First-principles data

1. SnCsICl2 (No. 123): PET-OMAD-S (machine-learned potential) (remark: doubtful: the cell and its end members may not have kept one structure) mixing energy relative to CsSnI3 and CsSnCl3 in the Pm-3m structure 12.39 meV atom⁻¹